| crystal | symmetry | case | method | remark | result |
|---|---|---|---|---|---|
| anatase-phase TiO$_2$/GeO$_2$ superlattice with (100) interfaces | - | 3 and 1 cation planes in turn, stress-free, space group Pmma, the ideal anatase cell's axes, single domain at 0 K and fixed strain | LDA | the same calculation in r2SCAN+rVV10 missed its lab check | permittivity between fields of ±1 MV/cm (normal to the layers) 30.7; polarization induced by 1 MV/cm (normal to the layers) 2.63 μC/cm²; energy density stored at 1 MV/cm (normal to the layers) 1.32 J/cm³ |
| solid Ta(C5H7N2)5 (C5H7N2 has SMILES Cc1cc(C)[n-]n1) | - | molecular crystal, space group P21/c, 4 formula units per primitive cell | r²SCAN+rVV10//rev-vdW-DF2 | the same calculation in rev-vdW-DF2 missed its lab check on differences between like compounds | static sublimation energy (no vibrations) 169.1 kJ/mol; sublimation enthalpy at 298 K (estimated as the static energy minus 2RT) 164.1 kJ/mol |
| amorphous oxide with a metal composition of In:Ga:Zn = 2:1:3 | - | In atom (bonded to 6 O; 3.61 Å from the defect) at an O vacancy (charge 0; the missing O was bonded to 2 In and 1 Zn; nearest metals Zn at 1.3 Å, In at 2.1 Å, In at 2.2 Å, Ga at 2.9 Å and Ga at 3.0 Å) | HSE06 on r²SCAN geometries | such values missed their lab check, which had only other elements; a learned potential made the glass | quadrupole coupling C_Q of ¹¹⁵In -232 MHz |
| MgZn$_3$Se$_4$ | #215 | Si$_{Se}$, an ordered alloy | G0W0@r²SCAN + r²SCAN relaxation energies | an unsure finite-size correction; the host's gap may be too narrow; not converged with the cell's size; not checked against measurements | transition level above valence band (+4/+2) 0.68 eV |
| an extra Ag atom in amorphous SiBCN with 8% H | - | charge +1, Fermi level at mid-gap, mean over cells' lowest sites | PBEsol on r²SCAN geometries | not checked against measurements; the glass is a bond-switching model; the guest binds to a flaw of the glass in some cells; the glass settled further in some cells | solution energy (against bulk Ag) 1.00 eV; solution energy (against a free Ag atom) -2.09 eV |
| bare MgO(100) | - | ordered monolayer of the thiol C18H38S (R-SH → RS* + H*, R = octadecyl, H* on a surface anion), 3.25 molecules per nm², 2 per cell | rev-vdW-DF2 | protons moved, so the layer isn't quite the equation's product | number of gauche bonds in the tails 0 per cell; mean number of bonds to the surface 1 per molecule; mean bond length from the molecule's S to the surface's Mg 2.69 Å |
| α-cristobalite SiO2(101) with 4.9 single silanols per nm² | - | etch step (*O)2(*S)SiF + HF(g) + NH3(g) → (*O)2SiF2 + *SH + NH3(g) (HF breaking the Si-S back bond, with NH3 as the proton's relay; S in place of one of the site's O neighbours), 1.63 nm² cell | RPBE//r²SCAN+rVV10 | r2SCAN+rVV10 missed its lab check on barriers | transition-state energy (relative to the separated reactants) 0.44 eV; reverse barrier (from the adsorbed products) 0.31 eV |
| monoclinic HfO$_2$ | - | S$_{O}$–H$_{i}$ complex, on the O site with 3 Hf neighbours at a mean 2.08 Å, net spin 0 μB at charge +3 and 1 μB at charge +2 | HISS | it has rearranged away from the named sites; one charge is never the lowest (negative U) | mass-weighted displacement ΔQ between the charge states (+3/+2) 3.93 amu^½ Å; largest displacement of an atom between the charge states (+3/+2) 0.45 Å |
| FSG (SiOF) with 7 at.% F (modeled as Si$_{36}$F$_8$O$_{68}$) | - | reaction Si-F + H2S → Si-SH + HF of one molecule with one Si-F bond, at one 1.58 Å bond picked for a low transition state, with the attacked Si bonded to 1 F and 3 O, and the leaving F to 1 Si | PBE0-D3(BJ) on r²SCAN+rVV10 geometries | barely checked against measurements; the glass is a bond-switching model; probably about 0.2 eV too low, to judge by coupled cluster on molecules | transition-state energy (relative to the free gas and the empty glass) 1.56 eV; activation barrier (from the molecule's lowest state beside the bond) 2.07 eV |
| the reaction CH3CH2OH* → CH2CH2OH* + H* on Pt(111) | - | - | RPBE//rev-vdW-DF2 | - | energy of the transition state relative to the gas-phase reactant 1.15 eV |
| amorphous In-Ga-Zn oxide (In:Ga:Zn = 2:3:1) | - | In atom (with a share of the trapped electrons; neighbours O at 2.12, 2.19, 2.32 and 2.59 Å; nearest metal Ga at 2.76 Å; 2.91 Å from the defect) at interstitial H (charge -1; as a hydroxyl; nearest metals In at 2.6 Å, In at 2.7 Å, In at 2.7 Å, In at 2.8 Å and In at 2.9 Å) | LAK ΔSCF on r²SCAN geometries | not checked against measurements; a learned potential made the glass; it may ionize in a larger cell; metals trap two of the electrons, and in HSE06 such forms are almost never as stable as charge +1; includes a lasting rearrangement of the glass; without the cell's charged background, about 0.2 eV higher per unit of positive charge | core-level In 3d binding-energy shift (relative to its element's mean in the defect-free film) -0.64 eV |
| aqueous-phase Si–O bond cleavage by H2O in a Si(CH$_3$)$_2$(OH)-OH cluster model of low-k organosilicate glass | - | 3 further explicit waters, in pure water, associative path | LC-ωPBE-D3(BJ)/SMD//B3LYP-D4 | this method missed its lab check | Gibbs energy of the reactant complex relative to the separated reactants (25 °C) 12.9 kJ/mol; Gibbs energy of the first transition state relative to the separated reactants (Si-O forms and 3 H transfers, 25 °C) 128.3 kJ/mol; Gibbs energy of the first intermediate relative to the separated reactants (adduct, 25 °C) 122.0 kJ/mol; Gibbs energy of the second intermediate relative to the separated reactants (adduct, 25 °C) 137.9 kJ/mol; Gibbs energy of the third intermediate relative to the separated reactants (adduct, 25 °C) 123.1 kJ/mol; Gibbs energy of the fourth transition state relative to the separated reactants (Si-O breaks and 3 H transfers, 25 °C) 127.6 kJ/mol |
| monoclinic ZrO2 | P21/c | Ge on Zr's site next to Ti on Zr's site, charge +1, spin 1/2, about C1 symmetry, nucleus: O with 1 Ge at 1.88 Å, 2 Zr at 2.26 to 2.77 Å and 1 Ti at 2.44 Å, 2.3 Å from the atom with the most spin | HSE06 | a lower, rearranged state exists | net p spin on the atom (in its PAW sphere) 0.209 electrons |
| β-phase Si$_3$N$_4$ (0001) surface with areal densities of 6.0 NH$_2$/nm² and 6.0 NH/nm² | - | band of the symmetric N-H stretch of NH2 bonded to Si (one mode per cell) at the reacting site after the step N-H* + Hf(NEtMe)4 → N-Hf(NEtMe)3* + HNEtMe, 1.5 nm² cell | rev-vdW-DF2 | such values missed their lab check in r2SCAN+rVV10; the product may have lower forms | harmonic wavenumber 3375 cm-1 |
| N2O adsorbed on Ru(0001) precovered with 2.9 CH2CHCH2 per nm² | - | 1.02 nm² cell | rev-vdW-DF2 | this method missed its lab check on clean surfaces | adsorption energy (negative if bound) -1.56 eV |
| the reaction HfH(NH2)CpCl2* → HfHCpCl2* + NH2* on Hf/N-terminated HfN(100) | - | - | r²SCAN+rVV10//rev-vdW-DF2 | this method puts whole depositions too far uphill | reaction energy (each species adsorbed separately) 0.16 eV |
| one Rh atom adsorbed on a monolayer of h-BN | - | - | transition-state theory on PBEsol with r²SCAN+rVV10's prefactor | the same calculation in r2SCAN+rVV10 missed its lab check on barriers | rate per path of hopping in the easiest direction (25 °C) 5.7e+10 s⁻¹ |
| amorphous oxide with a metal composition of In:Ga:Zn = 2:1:2 | - | O atom (neighbours Ga at 1.84 Å (which has 4 O), Zn at 1.92 Å (4 O), Zn at 2.04 Å (4 O), Zn at 2.39 Å (4 O); 2.91 Å from the defect) at an O vacancy holding one H (charge -1; as H on metal; the missing O was bonded to 1 In, 1 Ga and 1 Zn; nearest metals Ga at 1.5 Å, Zn at 1.9 Å, In at 2.0 Å, Zn at 3.4 Å and Zn at 3.7 Å) | r²SCAN ΔSCF | not checked against measurements; a learned potential made the glass; it may ionize in a larger cell; metals trap two of the electrons, and in HSE06 such forms are almost never as stable as charge +1; without the cell's charged background, about 0.2 eV higher per unit of positive charge | core-level O 1s binding-energy shift (relative to its element's mean in the defect-free film) 0.49 eV |
| bare AlN(10-10) | - | ordered monolayer of the carboxylic acid C19H38O2 (R-COOH → RCOO* + H*, R = octadecyl, H* on a surface anion) | BEEF-vdW on rev-vdW-DF2 geometries | this kind of calculation missed its lab check | packing density with the lowest energy per molecule (out of 2.59, 3.24 and 4.32) 3.24 molecules/nm² |
| rock salt ZnO with Na on 16.7% of the cation sites and In on 16.7% of the cation sites | - | stress-free, one quasi-random Zn32Na8In8O48 cell | HSE06 on r²SCAN+rVV10 geometries | this method missed its lab check | calculated band gap (counting any defect levels) 2.59 eV |
| Si(CH3)2(OC(CF3)(CHC(CF3)(O))) adsorbed on Cu(111) | - | - | RPBE//rev-vdW-DF2 | the same calculation in rev-vdW-DF2 missed its lab check | formation energy (against CH4(g), SiH4(g), H2O(g), HF(g) and H2(g)) 13.39 eV |
| F-43m CdTe containing 9.0×10²⁰ cm⁻³ of I_Te defects (6.25% of Te sites) | - | periodic array of neutral dopants, at the undoped r2SCAN+rVV10 lattice, no spin-orbit coupling | LAK on r²SCAN geometries | the same calculation in HSE06 missed its lab check | rise of the absorption edge (undoped host with as many electrons in rigid bands) 1.209 eV; optical effective mass (undoped host with as many electrons in rigid bands) 0.363 m_e; unscreened plasma energy (undoped host with as many electrons in rigid bands) 1.85 eV |
| clean Mo(110) | - | gain peak (mostly the antisymmetric deformation of CH3 bonded to three Mo) in the infrared difference spectrum (after less before, reacting groups only, field normal to the surface, 20 cm-1 line width) of the step AlMe3 → AlMe2* + Me*, 1.1 nm² cell | r²SCAN+rVV10 | such values missed their lab check in r2SCAN+rVV10; the product may have lower forms | harmonic wavenumber 1307 cm-1 |
| reaction Cu(P(CH3)3)(Cp)* → Cu(Cp)* + P(CH3)3* on Al/Cu-terminated θ-CuAl2(101) | - | - | optB88-vdW//rev-vdW-DF2 | the same calculation in rev-vdW-DF2 missed its lab check | energy of the transition state relative to the gas-phase reactant -1.30 eV |